Relaxed structures from a DFT study of an adlayer of NH2 on Si/Ti-terminated Ti5Si3(0001)

They can include metastable forms and reference structures, such as a clean host or a free molecule. Learned potentials proposed many of the starting structures, and made any amorphous part.

A slab (H2NSi36Ti54, net moment 3.8 μB), relaxed in rev-vdW-DF2 with the first 48 atoms held:
93
Lattice="12.894 0 0 -6.447 11.1665 0 0 0 25" pbc="T T F"
Si 6.447 0.807 6
Si 2.525 1.458 6
Si 10.369 1.458 6
Ti 0 1.858 6
Ti 4.838 2.793 6
Ti 8.056 2.793 6
Si 0 4.529 6
Si 3.922 5.18 6
Si 8.972 5.18 6
Ti 6.447 5.58 6
Ti -1.609 6.515 6
Ti 1.609 6.515 6
Si 6.447 8.251 6
Si -2.525 8.902 6
Si 2.525 8.902 6
Ti 0 9.303 6
Ti -4.838 10.237 6
Ti 4.838 10.237 6
Ti 4.298 0 7.276
Ti 8.596 0 7.276
Ti -2.149 3.722 7.276
Ti 2.149 3.722 7.276
Ti -4.298 7.444 7.276
Ti 4.298 7.444 7.276
Ti 1.609 0.929 8.552
Ti 11.285 0.929 8.552
Ti 6.447 1.864 8.552
Si 3.922 2.264 8.552
Si 8.972 2.264 8.552
Si 0 2.915 8.552
Ti 4.838 4.651 8.552
Ti 8.056 4.651 8.552
Ti 0 5.586 8.552
Si -2.525 5.987 8.552
Si 2.525 5.987 8.552
Si 6.447 6.637 8.552
Ti -1.609 8.373 8.552
Ti 1.609 8.373 8.552
Ti 6.447 9.308 8.552
Si -3.922 9.709 8.552
Si 3.922 9.709 8.552
Si 0 10.36 8.552
Ti 4.298 0 9.829
Ti 8.596 0 9.829
Ti -2.149 3.722 9.829
Ti 2.149 3.722 9.829
Ti -4.298 7.444 9.829
Ti 4.298 7.444 9.829
Ti 0 1.81 11.049
Ti -4.864 10.253 11.043
Ti 4.878 10.262 11.049
Si 6.445 0.78 11.084
Si 2.554 1.472 11.108
Si 10.339 1.475 11.126
Ti 4.865 2.811 11.085
Ti 8.025 2.811 11.089
Si -0.001 4.475 11.125
Si 3.895 5.196 11.086
Si 8.994 5.195 11.084
Ti 6.445 5.548 11.085
Ti -1.584 6.527 11.079
Ti 1.582 6.531 11.08
Si 6.449 8.219 11.108
Si -2.562 8.924 11.119
Si 2.57 8.929 11.124
Ti 0.003 9.275 11.079
Ti 4.322 0.035 12.537
Ti 8.562 0.04 12.539
Ti 2.194 3.721 12.537
Ti 10.692 3.731 12.539
Ti 4.321 7.407 12.537
Ti 8.577 7.406 12.537
Ti 1.529 0.856 13.461
Ti 6.433 1.85 13.476
Si -0.002 2.961 13.528
Ti 4.833 4.654 13.472
Ti 8.061 4.67 13.476
Ti 0 5.609 13.477
Ti -1.579 8.356 13.469
Ti 1.591 8.363 13.477
Ti 6.47 9.417 13.46
Si 3.884 9.689 13.531
Ti 11.293 0.924 13.559
Si -3.872 9.68 13.553
Si 3.933 2.271 13.705
Si 8.928 2.289 13.704
Si -2.496 6.007 13.693
Si 2.498 6.002 13.685
Si 6.446 6.625 13.705
Si -0.003 10.324 13.693
N 12.745 0.094 14.864
H 0.367 0.733 15.497
H 6.025 10.49 15.501

A slab (H2NSi36Ti54, net moment 0.2 μB), relaxed in rev-vdW-DF2 with the first 48 atoms held:
93
Lattice="12.894 0 0 -6.447 11.1665 0 0 0 25" pbc="T T F"
Si 6.447 0.807 6
Si 2.525 1.458 6
Si 10.369 1.458 6
Ti 0 1.858 6
Ti 4.838 2.793 6
Ti 8.056 2.793 6
Si 0 4.529 6
Si 3.922 5.18 6
Si 8.972 5.18 6
Ti 6.447 5.58 6
Ti -1.609 6.515 6
Ti 1.609 6.515 6
Si 6.447 8.251 6
Si -2.525 8.902 6
Si 2.525 8.902 6
Ti 0 9.303 6
Ti -4.838 10.237 6
Ti 4.838 10.237 6
Ti 4.298 0 7.276
Ti 8.596 0 7.276
Ti -2.149 3.722 7.276
Ti 2.149 3.722 7.276
Ti -4.298 7.444 7.276
Ti 4.298 7.444 7.276
Ti 1.609 0.929 8.552
Ti 11.285 0.929 8.552
Ti 6.447 1.864 8.552
Si 3.922 2.264 8.552
Si 8.972 2.264 8.552
Si 0 2.915 8.552
Ti 4.838 4.651 8.552
Ti 8.056 4.651 8.552
Ti 0 5.586 8.552
Si -2.525 5.987 8.552
Si 2.525 5.987 8.552
Si 6.447 6.637 8.552
Ti -1.609 8.373 8.552
Ti 1.609 8.373 8.552
Ti 6.447 9.308 8.552
Si -3.922 9.709 8.552
Si 3.922 9.709 8.552
Si 0 10.36 8.552
Ti 4.298 0 9.829
Ti 8.596 0 9.829
Ti -2.149 3.722 9.829
Ti 2.149 3.722 9.829
Ti -4.298 7.444 9.829
Ti 4.298 7.444 9.829
Si 6.444 0.766 11.094
Si 2.557 1.471 11.063
Si 10.342 1.475 11.087
Ti 0.004 1.83 11.068
Ti 4.865 2.802 11.091
Ti 8.027 2.799 11.08
Si 0.002 4.49 11.1
Si 3.892 5.191 11.087
Si 8.996 5.184 11.075
Ti 6.445 5.532 11.069
Ti -1.582 6.52 11.086
Ti 1.578 6.531 11.086
Si 6.439 8.199 11.133
Si -2.541 8.919 11.085
Si 2.562 8.917 11.095
Ti 0.015 9.271 11.071
Ti 4.866 10.254 11.066
Ti -4.872 10.242 11.168
Ti 8.606 0.002 12.534
Ti 2.164 3.711 12.538
Ti 10.735 3.725 12.537
Ti -4.26 7.413 12.504
Ti 4.278 7.417 12.54
Ti 4.287 -0.001 12.558
Ti 11.315 0.901 13.436
Ti 1.609 0.968 13.39
Ti -1.565 8.345 13.423
Ti 6.455 1.835 13.467
Ti 8.073 4.648 13.453
Ti 4.83 4.654 13.466
Ti 0.001 5.559 13.48
Ti 1.62 8.371 13.47
Si 6.455 6.597 13.625
Ti 6.45 9.285 13.568
Si 3.967 2.284 13.698
Si 8.947 2.275 13.675
Si -0.006 2.887 13.653
Si -2.48 5.998 13.703
Si 2.483 5.994 13.69
Si -3.876 9.65 13.728
Si 3.952 9.706 13.653
Si 0.007 10.321 13.665
N -5.076 9.584 15.202
H -4.896 8.756 15.781
H -5.166 10.39 15.83

A slab (H8N4Si36Ti54, net moment 1.3 μB), relaxed in rev-vdW-DF2 with the first 48 atoms held:
102
Lattice="12.894 0 0 -6.447 11.1665 0 0 0 25" pbc="T T F"
Si 6.447 0.807 6
Si 2.525 1.458 6
Si 10.369 1.458 6
Ti 0 1.858 6
Ti 4.838 2.793 6
Ti 8.056 2.793 6
Si 0 4.529 6
Si 3.922 5.18 6
Si 8.972 5.18 6
Ti 6.447 5.58 6
Ti -1.609 6.515 6
Ti 1.609 6.515 6
Si 6.447 8.251 6
Si -2.525 8.902 6
Si 2.525 8.902 6
Ti 0 9.303 6
Ti -4.838 10.237 6
Ti 4.838 10.237 6
Ti 4.298 0 7.276
Ti 8.596 0 7.276
Ti -2.149 3.722 7.276
Ti 2.149 3.722 7.276
Ti -4.298 7.444 7.276
Ti 4.298 7.444 7.276
Ti 1.609 0.929 8.552
Ti 11.285 0.929 8.552
Ti 6.447 1.864 8.552
Si 3.922 2.264 8.552
Si 8.972 2.264 8.552
Si 0 2.915 8.552
Ti 4.838 4.651 8.552
Ti 8.056 4.651 8.552
Ti 0 5.586 8.552
Si -2.525 5.987 8.552
Si 2.525 5.987 8.552
Si 6.447 6.637 8.552
Ti -1.609 8.373 8.552
Ti 1.609 8.373 8.552
Ti 6.447 9.308 8.552
Si -3.922 9.709 8.552
Si 3.922 9.709 8.552
Si 0 10.36 8.552
Ti 4.298 0 9.829
Ti 8.596 0 9.829
Ti -2.149 3.722 9.829
Ti 2.149 3.722 9.829
Ti -4.298 7.444 9.829
Ti 4.298 7.444 9.829
Ti 6.452 5.545 11.039
Ti -0.004 9.243 11.015
Si 2.557 1.474 11.128
Si 10.33 1.473 11.113
Ti -0.002 1.803 11.07
Ti 4.872 2.808 11.081
Ti 8.022 2.813 11.078
Si 0.003 4.472 11.134
Si 3.897 5.196 11.133
Si 9.011 5.202 11.137
Ti -1.566 6.527 11.065
Ti 1.585 6.511 11.056
Si -2.548 8.92 11.122
Si 2.538 8.91 11.098
Ti 4.851 10.243 11.061
Ti -4.868 10.25 11.062
Si 6.448 0.754 11.181
Si 6.443 8.198 11.158
Ti 4.281 0.003 12.519
Ti 2.169 3.702 12.53
Ti 10.737 3.694 12.528
Ti -4.256 7.468 12.516
Ti 4.24 7.467 12.513
Ti 2.168 11.15 12.516
Si 6.44 6.822 13.428
Ti 11.34 0.869 13.487
Ti 7.963 4.65 13.538
Ti 4.946 4.655 13.538
Ti 0.023 5.674 13.479
Ti 1.506 8.264 13.454
Ti 6.41 9.487 13.46
Si 0 10.319 13.49
Ti 1.602 0.938 13.583
Si 3.946 2.279 13.617
Si 8.976 2.258 13.608
Si 0.002 2.977 13.576
Si -2.567 5.937 13.579
Si 2.577 5.936 13.611
Ti -1.589 8.34 13.561
Si -3.903 9.707 13.603
Si 3.859 9.68 13.644
Ti 6.459 1.727 13.819
N 0.138 0.144 14.9
N -0.166 7.504 14.894
N 6.455 4.354 15.005
H -0.374 0.797 15.52
H -0.449 6.732 15.525
H 0.379 8.123 15.521
H -6.071 10.528 15.535
H 6.452 3.501 15.593
H 6.461 5.165 15.639
N 6.465 1.405 15.741
H 5.636 1.101 16.256
H 7.3 1.129 16.26

A slab (H8N4Si36Ti54, net moment 1.3 μB), relaxed in rev-vdW-DF2 with the first 48 atoms held:
102
Lattice="12.894 0 0 -6.447 11.1665 0 0 0 25" pbc="T T F"
Si 6.447 0.807 6
Si 2.525 1.458 6
Si 10.369 1.458 6
Ti 0 1.858 6
Ti 4.838 2.793 6
Ti 8.056 2.793 6
Si 0 4.529 6
Si 3.922 5.18 6
Si 8.972 5.18 6
Ti 6.447 5.58 6
Ti -1.609 6.515 6
Ti 1.609 6.515 6
Si 6.447 8.251 6
Si -2.525 8.902 6
Si 2.525 8.902 6
Ti 0 9.303 6
Ti -4.838 10.237 6
Ti 4.838 10.237 6
Ti 4.298 0 7.276
Ti 8.596 0 7.276
Ti -2.149 3.722 7.276
Ti 2.149 3.722 7.276
Ti -4.298 7.444 7.276
Ti 4.298 7.444 7.276
Ti 1.609 0.929 8.552
Ti 11.285 0.929 8.552
Ti 6.447 1.864 8.552
Si 3.922 2.264 8.552
Si 8.972 2.264 8.552
Si 0 2.915 8.552
Ti 4.838 4.651 8.552
Ti 8.056 4.651 8.552
Ti 0 5.586 8.552
Si -2.525 5.987 8.552
Si 2.525 5.987 8.552
Si 6.447 6.637 8.552
Ti -1.609 8.373 8.552
Ti 1.609 8.373 8.552
Ti 6.447 9.308 8.552
Si -3.922 9.709 8.552
Si 3.922 9.709 8.552
Si 0 10.36 8.552
Ti 4.298 0 9.829
Ti 8.596 0 9.829
Ti -2.149 3.722 9.829
Ti 2.149 3.722 9.829
Ti -4.298 7.444 9.829
Ti 4.298 7.444 9.829
Ti 8.001 2.832 11.029
Ti 4.885 10.24 11.048
Si 6.455 0.792 11.117
Si 2.569 1.474 11.14
Si 10.372 1.453 11.089
Ti 0.02 1.805 11.053
Ti 4.864 2.82 11.059
Si 3.879 5.204 11.134
Si 9.003 5.19 11.127
Ti 6.442 5.539 11.061
Ti -1.582 6.527 11.055
Ti 1.561 6.541 11.075
Si 6.451 8.2 11.135
Si -2.559 8.926 11.137
Si 2.563 8.941 11.149
Ti 0.002 9.295 11.051
Ti -4.869 10.254 11.058
Si -0.012 4.469 11.168
Ti 4.334 0.014 12.525
Ti 8.616 0.124 12.52
Ti 10.654 3.626 12.524
Ti 2.155 3.718 12.531
Ti 4.293 7.439 12.527
Ti 8.601 7.423 12.527
Ti 6.525 2.029 13.462
Si -0.015 2.938 13.542
Ti 7.968 4.52 13.471
Ti -1.459 8.316 13.457
Ti 1.502 8.349 13.484
Ti 6.44 9.423 13.489
Si -3.826 9.658 13.534
Si 3.844 9.683 13.547
Ti 1.582 0.88 13.551
Ti 11.295 0.885 13.604
Si 3.903 2.24 13.583
Ti 4.849 4.654 13.561
Ti -0.017 5.595 13.582
Si -2.567 5.92 13.554
Si 2.539 5.977 13.591
Si 6.454 6.698 13.579
Si 0.038 10.437 13.594
Si 9.079 2.198 14.002
N 6.271 3.842 14.902
N -0.02 7.261 14.904
N -6.194 11.104 14.915
N 10.209 1.542 15.387
H 12.482 0.465 15.511
H 6.003 3.064 15.529
H 6.804 4.475 15.524
H -0.824 7.417 15.539
H 0.796 7.404 15.524
H -5.728 10.473 15.585
H 9.793 0.815 15.979
H 10.631 2.27 15.972

A slab (H8N4Si36Ti54, net moment 1.2 μB), relaxed in rev-vdW-DF2 with the first 48 atoms held:
102
Lattice="12.894 0 0 -6.447 11.1665 0 0 0 25" pbc="T T F"
Si 6.447 0.807 6
Si 2.525 1.458 6
Si 10.369 1.458 6
Ti 0 1.858 6
Ti 4.838 2.793 6
Ti 8.056 2.793 6
Si 0 4.529 6
Si 3.922 5.18 6
Si 8.972 5.18 6
Ti 6.447 5.58 6
Ti -1.609 6.515 6
Ti 1.609 6.515 6
Si 6.447 8.251 6
Si -2.525 8.902 6
Si 2.525 8.902 6
Ti 0 9.303 6
Ti -4.838 10.237 6
Ti 4.838 10.237 6
Ti 4.298 0 7.276
Ti 8.596 0 7.276
Ti -2.149 3.722 7.276
Ti 2.149 3.722 7.276
Ti -4.298 7.444 7.276
Ti 4.298 7.444 7.276
Ti 1.609 0.929 8.552
Ti 11.285 0.929 8.552
Ti 6.447 1.864 8.552
Si 3.922 2.264 8.552
Si 8.972 2.264 8.552
Si 0 2.915 8.552
Ti 4.838 4.651 8.552
Ti 8.056 4.651 8.552
Ti 0 5.586 8.552
Si -2.525 5.987 8.552
Si 2.525 5.987 8.552
Si 6.447 6.637 8.552
Ti -1.609 8.373 8.552
Ti 1.609 8.373 8.552
Ti 6.447 9.308 8.552
Si -3.922 9.709 8.552
Si 3.922 9.709 8.552
Si 0 10.36 8.552
Ti 4.298 0 9.829
Ti 8.596 0 9.829
Ti -2.149 3.722 9.829
Ti 2.149 3.722 9.829
Ti -4.298 7.444 9.829
Ti 4.298 7.444 9.829
Ti -1.577 6.536 11.041
Ti 4.877 10.256 11.017
Si 6.456 0.769 11.116
Si 2.574 1.487 11.145
Si 10.353 1.462 11.098
Ti 0.015 1.82 11.06
Ti 4.887 2.822 11.073
Ti 8.046 2.805 11.061
Si 0 4.487 11.14
Si 3.891 5.205 11.131
Ti 6.451 5.551 11.062
Ti 1.575 6.533 11.078
Si 6.441 8.223 11.107
Si -2.563 8.927 11.138
Ti -0.004 9.268 11.073
Ti -4.87 10.269 11.062
Si 9.022 5.207 11.157
Si 2.557 8.924 11.17
Ti 4.33 0.015 12.529
Ti 8.605 0.019 12.516
Ti 2.169 3.746 12.531
Ti 10.749 3.659 12.514
Ti 4.3 7.446 12.518
Ti 8.554 7.478 12.514
Si -2.68 5.894 13.429
Ti 11.408 0.857 13.454
Ti 6.485 1.943 13.493
Ti 7.914 4.543 13.457
Ti -0.056 5.667 13.543
Ti -1.558 8.297 13.534
Ti 6.446 9.435 13.464
Si 3.943 9.723 13.539
Ti 1.611 0.932 13.569
Si 9.027 2.224 13.644
Si 3.909 2.258 13.582
Si 0.02 2.976 13.578
Ti 4.848 4.668 13.584
Si 2.505 6.001 13.608
Si 6.439 6.698 13.602
Si -3.857 9.698 13.578
Si 0.005 10.372 13.603
Ti 1.7 8.441 13.801
N 0.18 0.102 14.892
N 6.274 3.809 14.902
N -0.532 7.142 14.998
H -0.362 0.72 15.521
H 5.968 3.032 15.514
H 6.826 4.407 15.544
H -5.989 10.491 15.517
H -1.244 6.753 15.633
H 0.206 7.564 15.59
N 2.023 8.628 15.716
H 2.71 8.067 16.224
H 1.86 9.497 16.229

A slab (H8N4Si36Ti54, net moment 1.2 μB), relaxed in rev-vdW-DF2 with the first 48 atoms held:
102
Lattice="12.894 0 0 -6.447 11.1665 0 0 0 25" pbc="T T F"
Si 6.447 0.807 6
Si 2.525 1.458 6
Si 10.369 1.458 6
Ti 0 1.858 6
Ti 4.838 2.793 6
Ti 8.056 2.793 6
Si 0 4.529 6
Si 3.922 5.18 6
Si 8.972 5.18 6
Ti 6.447 5.58 6
Ti -1.609 6.515 6
Ti 1.609 6.515 6
Si 6.447 8.251 6
Si -2.525 8.902 6
Si 2.525 8.902 6
Ti 0 9.303 6
Ti -4.838 10.237 6
Ti 4.838 10.237 6
Ti 4.298 0 7.276
Ti 8.596 0 7.276
Ti -2.149 3.722 7.276
Ti 2.149 3.722 7.276
Ti -4.298 7.444 7.276
Ti 4.298 7.444 7.276
Ti 1.609 0.929 8.552
Ti 11.285 0.929 8.552
Ti 6.447 1.864 8.552
Si 3.922 2.264 8.552
Si 8.972 2.264 8.552
Si 0 2.915 8.552
Ti 4.838 4.651 8.552
Ti 8.056 4.651 8.552
Ti 0 5.586 8.552
Si -2.525 5.987 8.552
Si 2.525 5.987 8.552
Si 6.447 6.637 8.552
Ti -1.609 8.373 8.552
Ti 1.609 8.373 8.552
Ti 6.447 9.308 8.552
Si -3.922 9.709 8.552
Si 3.922 9.709 8.552
Si 0 10.36 8.552
Ti 4.298 0 9.829
Ti 8.596 0 9.829
Ti -2.149 3.722 9.829
Ti 2.149 3.722 9.829
Ti -4.298 7.444 9.829
Ti 4.298 7.444 9.829
Ti -0.022 9.261 11.048
Ti 4.898 10.266 11.03
Si 6.461 0.754 11.148
Si 2.566 1.482 11.133
Si 10.352 1.458 11.117
Ti 0.01 1.822 11.059
Ti 4.884 2.823 11.075
Ti 8.048 2.795 11.051
Si -0.009 4.482 11.141
Si 9.009 5.197 11.136
Ti 6.442 5.551 11.055
Ti -1.581 6.534 11.058
Ti 1.552 6.525 11.052
Si 6.44 8.219 11.126
Si -2.572 8.924 11.136
Si 2.518 8.902 11.089
Ti -4.871 10.262 11.06
Si 3.875 5.221 11.17
Ti 4.297 0.009 12.527
Ti 2.142 3.717 12.531
Ti 10.738 3.684 12.526
Ti 8.573 7.449 12.526
Ti 4.262 7.571 12.523
Ti 2.246 11.087 12.52
Ti 11.387 0.779 13.462
Ti 6.479 1.969 13.484
Ti 7.929 4.548 13.456
Si -2.616 5.929 13.534
Si 2.551 5.989 13.539
Ti -1.505 8.32 13.488
Ti 6.377 9.449 13.471
Si 0.017 10.439 13.548
Ti 1.606 0.917 13.559
Si 9.019 2.193 13.595
Si 3.907 2.257 13.592
Si -0.012 2.943 13.583
Ti 4.853 4.661 13.583
Ti -0.029 5.634 13.553
Si 6.41 6.706 13.556
Ti 1.567 8.387 13.604
Si -3.871 9.671 13.575
Si 3.811 9.649 14.002
N 0.195 0.087 14.899
N 6.298 3.831 14.904
N -0.18 7.258 14.915
N 2.68 8.996 15.387
H -0.346 0.705 15.528
H 6.014 3.051 15.523
H 6.835 4.448 15.539
H 0.612 7.57 15.509
H -5.962 10.478 15.52
H -0.957 7.173 15.588
H 3.099 8.265 15.969
H 2.258 9.717 15.981

A slab (H12N6Si36Ti54, net moment 1.2 μB), relaxed in rev-vdW-DF2 with the first 48 atoms held:
108
Lattice="12.894 0 0 -6.447 11.1665 0 0 0 25" pbc="T T F"
Si 6.447 0.807 6
Si 2.525 1.458 6
Si 10.369 1.458 6
Ti 0 1.858 6
Ti 4.838 2.793 6
Ti 8.056 2.793 6
Si 0 4.529 6
Si 3.922 5.18 6
Si 8.972 5.18 6
Ti 6.447 5.58 6
Ti -1.609 6.515 6
Ti 1.609 6.515 6
Si 6.447 8.251 6
Si -2.525 8.902 6
Si 2.525 8.902 6
Ti 0 9.303 6
Ti -4.838 10.237 6
Ti 4.838 10.237 6
Ti 4.298 0 7.276
Ti 8.596 0 7.276
Ti -2.149 3.722 7.276
Ti 2.149 3.722 7.276
Ti -4.298 7.444 7.276
Ti 4.298 7.444 7.276
Ti 1.609 0.929 8.552
Ti 11.285 0.929 8.552
Ti 6.447 1.864 8.552
Si 3.922 2.264 8.552
Si 8.972 2.264 8.552
Si 0 2.915 8.552
Ti 4.838 4.651 8.552
Ti 8.056 4.651 8.552
Ti 0 5.586 8.552
Si -2.525 5.987 8.552
Si 2.525 5.987 8.552
Si 6.447 6.637 8.552
Ti -1.609 8.373 8.552
Ti 1.609 8.373 8.552
Ti 6.447 9.308 8.552
Si -3.922 9.709 8.552
Si 3.922 9.709 8.552
Si 0 10.36 8.552
Ti 4.298 0 9.829
Ti 8.596 0 9.829
Ti -2.149 3.722 9.829
Ti 2.149 3.722 9.829
Ti -4.298 7.444 9.829
Ti 4.298 7.444 9.829
Ti 8.016 2.821 11.032
Ti 6.442 5.559 11.04
Ti -1.589 6.523 11.04
Ti -0.004 9.255 11.032
Ti -4.855 10.252 11.04
Ti 4.881 10.258 11.032
Si 6.457 0.775 11.135
Si 2.567 1.48 11.136
Si 10.336 1.465 11.135
Ti 0.008 1.814 11.093
Ti 4.872 2.822 11.094
Si -0.003 4.481 11.136
Si 3.882 5.206 11.135
Ti 1.567 6.53 11.094
Si 2.546 8.926 11.135
Si 9.009 5.195 11.159
Si 6.441 8.211 11.158
Si -2.557 8.927 11.159
Ti 4.364 0.04 12.507
Ti 8.595 0 12.487
Ti 10.746 3.645 12.506
Ti 2.149 3.723 12.54
Ti -4.298 7.445 12.489
Ti 4.23 7.482 12.506
Si -2.663 5.868 13.434
Si 6.413 6.817 13.435
Si -3.75 9.649 13.435
Si 8.876 2.305 13.544
Ti 7.883 4.64 13.531
Ti -1.512 8.229 13.53
Ti 6.523 9.465 13.53
Si 4.004 9.771 13.544
Si 0.012 10.257 13.544
Ti 1.619 0.873 13.578
Si 3.921 2.287 13.622
Si 0.019 2.906 13.621
Ti 4.882 4.688 13.577
Ti -0.054 5.606 13.578
Si 2.506 5.975 13.623
Ti 11.153 1.021 13.831
Ti 6.433 1.703 13.832
Ti 1.755 8.442 13.831
N 6.389 4.38 15.035
N -0.541 7.065 15.036
N -5.849 10.888 15.034
H 12.754 0.161 15.612
H 6.377 3.521 15.612
H 0.208 7.485 15.613
H 6.434 5.187 15.671
H -1.264 6.703 15.672
H -5.174 10.444 15.671
N 10.89 1.116 15.76
N 6.482 1.43 15.761
N 1.966 8.622 15.761
H 10.328 0.443 16.285
H 5.696 1.06 16.298
H 7.347 1.281 16.286
H 10.962 1.983 16.297
H 2.679 8.126 16.297
H 1.664 9.446 16.285

A slab (H12N6Si36Ti54, net moment 1.3 μB), relaxed in rev-vdW-DF2 with the first 48 atoms held:
108
Lattice="12.894 0 0 -6.447 11.1665 0 0 0 25" pbc="T T F"
Si 6.447 0.807 6
Si 2.525 1.458 6
Si 10.369 1.458 6
Ti 0 1.858 6
Ti 4.838 2.793 6
Ti 8.056 2.793 6
Si 0 4.529 6
Si 3.922 5.18 6
Si 8.972 5.18 6
Ti 6.447 5.58 6
Ti -1.609 6.515 6
Ti 1.609 6.515 6
Si 6.447 8.251 6
Si -2.525 8.902 6
Si 2.525 8.902 6
Ti 0 9.303 6
Ti -4.838 10.237 6
Ti 4.838 10.237 6
Ti 4.298 0 7.276
Ti 8.596 0 7.276
Ti -2.149 3.722 7.276
Ti 2.149 3.722 7.276
Ti -4.298 7.444 7.276
Ti 4.298 7.444 7.276
Ti 1.609 0.929 8.552
Ti 11.285 0.929 8.552
Ti 6.447 1.864 8.552
Si 3.922 2.264 8.552
Si 8.972 2.264 8.552
Si 0 2.915 8.552
Ti 4.838 4.651 8.552
Ti 8.056 4.651 8.552
Ti 0 5.586 8.552
Si -2.525 5.987 8.552
Si 2.525 5.987 8.552
Si 6.447 6.637 8.552
Ti -1.609 8.373 8.552
Ti 1.609 8.373 8.552
Ti 6.447 9.308 8.552
Si -3.922 9.709 8.552
Si 3.922 9.709 8.552
Si 0 10.36 8.552
Ti 4.298 0 9.829
Ti 8.596 0 9.829
Ti -2.149 3.722 9.829
Ti 2.149 3.722 9.829
Ti -4.298 7.444 9.829
Ti 4.298 7.444 9.829
Ti 1.586 6.533 11.05
Ti -0.004 9.251 11.014
Ti 4.854 10.245 11.049
Si 2.543 1.474 11.118
Si 10.347 1.472 11.104
Ti -0.001 1.779 11.055
Ti 4.859 2.8 11.08
Ti 8.036 2.805 11.077
Si 0.001 4.509 11.122
Si 3.888 5.191 11.138
Si 9.019 5.195 11.144
Ti 6.452 5.508 11.052
Ti -1.574 6.546 11.055
Si 6.444 8.221 11.146
Si -2.559 8.934 11.134
Si 2.547 8.924 11.125
Ti -4.876 10.257 11.052
Si 6.447 0.756 11.182
Ti 4.27 0.034 12.518
Ti 8.622 0.025 12.516
Ti -2.094 3.665 12.524
Ti 2.104 3.676 12.526
Ti -4.285 7.448 12.496
Ti 4.277 7.445 12.494
Si -0.001 10.352 13.45
Ti 11.411 0.886 13.465
Ti 4.946 4.666 13.522
Ti 7.966 4.662 13.526
Si -2.568 5.939 13.542
Ti -1.572 8.34 13.548
Ti 1.506 8.284 13.485
Ti 6.416 9.422 13.544
Ti 1.552 0.95 13.569
Si 3.922 2.301 13.626
Si 8.995 2.284 13.621
Ti 0.02 5.619 13.591
Si 2.579 5.939 13.564
Si -3.885 9.698 13.567
Si 3.849 9.68 13.583
Si 6.443 6.883 13.673
Ti 6.458 1.759 13.803
Si 0.004 3.05 13.886
N 0.122 0.15 14.917
N -0.101 7.643 14.913
N 6.455 4.364 14.995
N 6.443 7.951 15.225
N -0.012 4.304 15.333
H -0.23 6.803 15.51
H 6.783 10.484 15.497
H -0.38 0.769 15.574
H 6.45 3.489 15.556
H 0.239 8.354 15.577
N 6.456 1.456 15.738
H 6.459 5.143 15.669
H 5.598 7.928 15.806
H 7.289 7.917 15.804
H -0.859 4.281 15.909
H 0.823 4.288 15.926
H 5.624 1.145 16.242
H 7.289 1.169 16.254

A slab (H12N6Si36Ti54, net moment 1.2 μB), relaxed in rev-vdW-DF2 with the first 48 atoms held:
108
Lattice="12.894 0 0 -6.447 11.1665 0 0 0 25" pbc="T T F"
Si 6.447 0.807 6
Si 2.525 1.458 6
Si 10.369 1.458 6
Ti 0 1.858 6
Ti 4.838 2.793 6
Ti 8.056 2.793 6
Si 0 4.529 6
Si 3.922 5.18 6
Si 8.972 5.18 6
Ti 6.447 5.58 6
Ti -1.609 6.515 6
Ti 1.609 6.515 6
Si 6.447 8.251 6
Si -2.525 8.902 6
Si 2.525 8.902 6
Ti 0 9.303 6
Ti -4.838 10.237 6
Ti 4.838 10.237 6
Ti 4.298 0 7.276
Ti 8.596 0 7.276
Ti -2.149 3.722 7.276
Ti 2.149 3.722 7.276
Ti -4.298 7.444 7.276
Ti 4.298 7.444 7.276
Ti 1.609 0.929 8.552
Ti 11.285 0.929 8.552
Ti 6.447 1.864 8.552
Si 3.922 2.264 8.552
Si 8.972 2.264 8.552
Si 0 2.915 8.552
Ti 4.838 4.651 8.552
Ti 8.056 4.651 8.552
Ti 0 5.586 8.552
Si -2.525 5.987 8.552
Si 2.525 5.987 8.552
Si 6.447 6.637 8.552
Ti -1.609 8.373 8.552
Ti 1.609 8.373 8.552
Ti 6.447 9.308 8.552
Si -3.922 9.709 8.552
Si 3.922 9.709 8.552
Si 0 10.36 8.552
Ti 4.298 0 9.829
Ti 8.596 0 9.829
Ti -2.149 3.722 9.829
Ti 2.149 3.722 9.829
Ti -4.298 7.444 9.829
Ti 4.298 7.444 9.829
Ti 8.002 2.829 11.045
Ti 6.444 5.555 11.042
Ti -1.588 6.514 11.038
Ti 0.002 9.258 11.022
Ti 4.897 10.242 11.004
Si 10.378 1.443 11.065
Si 2.579 1.478 11.138
Ti 0.029 1.797 11.055
Ti 4.884 2.818 11.094
Si 3.887 5.201 11.114
Ti 1.566 6.529 11.102
Si -2.547 8.919 11.132
Ti -4.854 10.251 11.057
Si 6.458 0.768 11.172
Si -0.009 4.459 11.173
Si 9.008 5.19 11.167
Si 6.449 8.2 11.155
Si 2.56 8.941 11.189
Ti 4.337 0.019 12.521
Ti 8.637 0.128 12.496
Ti 10.648 3.565 12.508
Ti 2.18 3.724 12.537
Ti 4.256 7.432 12.507
Ti -4.28 7.465 12.506
Si -2.661 5.841 13.42
Si 0 2.962 13.533
Ti 7.895 4.53 13.496
Si 6.448 6.801 13.455
Ti -1.529 8.246 13.516
Ti 6.467 9.489 13.473
Si -3.821 9.684 13.548
Si 3.937 9.733 13.468
Si 0.037 10.284 13.491
Ti 1.618 0.912 13.572
Ti 11.293 0.919 13.612
Si 3.938 2.272 13.62
Ti 4.883 4.682 13.563
Ti -0.053 5.624 13.573
Si 2.499 5.974 13.64
Ti 1.734 8.432 13.818
Ti 6.478 1.712 13.872
Si 9.044 2.209 14
N -6.173 11.159 14.926
N 6.352 4.3 15.006
N -0.551 7.095 15.019
N 10.181 1.536 15.388
H 12.506 0.541 15.509
H 6.273 3.462 15.609
H 6.541 5.103 15.623
H 0.193 7.516 15.603
H -5.75 10.505 15.603
H -1.281 6.736 15.65
N 1.944 8.666 15.746
N 6.448 1.391 15.807
H 9.782 0.779 15.952
H 10.591 2.25 15.998
H 5.659 0.9 16.233
H 2.662 8.192 16.298
H 1.61 9.486 16.258
H 7.227 1.399 16.466
